{"compound": "K2UF6", "space_group": "P-62m", "method": "DFT-r2SCAN", "highest spin moment of any atom [Bohr magnetons]": 1.699}